{"formula": "monoclinic ZrO2", "sg": "P2_1/c", "case": "F_O-Cl_O pair, charge +2, on the O site with 3 Zr at 2.05 to 2.16 Å, atom: Cl with 5 Zr at 2.44 to 3.29 Å, 8 O at 2.64 to 3.03 Å and 1 F at 2.71 Å, part of the defect", "xc": "HSE06 ΔSCF on r²SCAN geometries", "remark": "such values missed their lab check, which had only other elements", "core-level Cl 2p binding-energy shift (relative to Cl on O's site at charge +1) [eV]": 0.20}